DFT results

Within r2SCAN, the (010) surface of Co7Ga3 (space group C2/m) (8.1 Å film) is found to have a DOS near E_F (about ±0.2 eV) of 0.485 states/eV per atom, a spin polarization near the Fermi level of -30.90 % and a highest spin moment of any atom of 2.170 μB. Within PBEsol, monoclinic HfTiSe2Te2 (space group Cm) is found to have a DOS near E_F (about ±0.2 eV) of 0.265 states/eV per atom. Within HSE06, tetragonal RuCoCu2 (space group P4/mmm) is found to have a DOS near E_F (about ±0.2 eV) of 0.439 states/eV per atom, a spin polarization near the Fermi level of -20.89 % and a highest spin moment of any atom of 2.163 μB. A (1 1 0) slab of tetragonal Au4Ag3Al (space group P4/mmm) (4.2 Å film) was studied in optB88-vdW (remark: doubtful), where its DOS near E_F (about ±0.2 eV) equals 0.372 states/eV per atom. A (100)-oriented film of SrAu5Zn (about 11 Å thick, with Ag for the outermost Au) was studied in r2SCAN, where its DOS near E_F (about ±0.2 eV) equals 0.319 states/eV per atom. Within PBEsol, hexagonal CaCuSb (space group P63/mmc) is found to have a DOS near E_F (about ±0.2 eV) of 0.164 states/eV per atom. trigonal Mg2Pd4In3 (space group P-3m1) was studied in r²SCAN+SOC, where its DOS near E_F (about ±0.2 eV) equals 0.359 states/eV per atom. The (110) surface of Zr3ZnN (space group Cmcm) (6.4 Å film) was studied in r²SCAN+rVV10, where its DOS near E_F (about ±0.2 eV) equals 0.999 states/eV per atom. Within r²SCAN+D3(BJ), Hf2TiTe6 (space group R-3) is found to have a DOS near E_F (about ±0.2 eV) of 0.327 states/eV per atom. A (1 0 0) slab of tetragonal Pd7ZnSb2As2 (space group I4/mmm) (8.0 Å film) was studied in PBEsol, where its DOS near E_F (about ±0.2 eV) equals 0.438 states/eV per atom. Within PBEsol, a (1 1 0) slab of tetragonal MgSc2Hf (space group P4/mmm) (6.8 Å film) is found to have a DOS near E_F (about ±0.2 eV) of 1.468 states/eV per atom. The (100) surface of Hf5TiN5 (space group C2/m) (9.4 Å film) was studied in HSEsol, where its DOS near E_F (about ±0.2 eV) equals 0.351 states/eV per atom. Within PBEsol, a (1 1 0) slab of cubic ScIrCoGa (space group F-43m) (12.9 Å film) is found to have a DOS near E_F (about ±0.2 eV) of 0.573 states/eV per atom. hexagonal LaYNi4Sn2 (space group P-6m2) was studied in PBEsol, where its DOS near E_F (about ±0.2 eV) equals 0.680 states/eV per atom, its G_Hill equals 42.19 GPa, its Young's modulus (Voigt–Reuss–Hill average) equals 109.9 GPa, its elastic stiffness constant C11 equals 186.7 GPa, its elastic stiffness constant C12 equals 95.16 GPa and its elastic stiffness constant C13 equals 59.80 GPa. Within N12, tetragonal AuCu2 (space group I4/mmm) is found to have a DOS near E_F (about ±0.2 eV) of 0.296 states/eV per atom and a Fermi-surface average of v_F of 10.37 10⁵ m/s. Experiment gives Pd4Si (amorphous) a shear modulus of 35.5 GPa (293 K) and a Young's modulus of 87.9 GPa (298 K, pulse-echo). Within PBEsol, tetragonal Pd4Si (space group P4/nbm) is found to have a DOS near E_F (about ±0.2 eV) of 0.456 states/eV per atom, a G_Hill of 40.57 GPa, a Young's modulus (Voigt–Reuss–Hill average) of 113.4 GPa, an elastic stiffness constant C11 of 256.6 GPa, an elastic stiffness constant C12 of 165.3 GPa and an elastic stiffness constant C13 of 149.7 GPa.